DFT results

With RPBE, we obtain for ordered ZnSn0.5Si0.5O3 (space group R3) a hole mass (harmonic mean over directions) of 2.224 m_e.
With PBEsol, we obtain for ScGaBiAlO6 (space group R3) a hole mass (harmonic mean over directions) of 1.658 m_e.
With PBE, we obtain for Mg2SnSiN4 (space group Pc) a hole mass (harmonic mean over directions) of 1.868 m_e.
With PBE, we obtain for Ge2HfSi3N8 (space group Pm) (remark: doubtful) a hole mass (harmonic mean over directions) of 1.417 m_e.
With LDA, we obtain for CsBiF6 (caesium hexafluorobismuthate) (space group R-3) (remark: doubtful) a hole mass (harmonic mean over directions) of 4.880 m_e.
With PBE+D3(BJ), we obtain for a free-standing 2D crystal of Nb2SeS3Br4 (space group Cm) (layer count 2) (remark: doubtful) a hole mass (harmonic mean over directions) of 3.535 m_e.
With LDA, we obtain for Sn2ZnO3 (space group C2/m) a hole mass (harmonic mean over directions) of 0.828 m_e.
With rSCAN, we obtain for Cd4H5F3 (space group P-43m) a hole mass (harmonic mean over directions) of 0.481 m_e.
With PBE, we obtain for Ga3Al2InN6 (space group P31m) a hole mass (harmonic mean over directions) of 0.506 m_e.
Calculations on ordered In0.5Al0.375Ga0.125S0.375Se0.625 (space group Pm) with PBE+D3(BJ) yield a hole mass (harmonic mean over directions) of 0.313 m_e and an energy of mixing from In4Ga4S3Se5 and In4Al4S3Se5 in the Pm structure of -12.97 meV/atom.
Calculations on Cu2Bi2Al2S3Cl8 (space group P63/m) with PBE+D3(BJ) yield a hole mass (harmonic mean over directions) of 0.462 m_e.
With LDA, we obtain for ordered Cd0.4Zn0.6S0.6Se0.4 (space group R3m) a hole mass (harmonic mean over directions) of 0.258 m_e.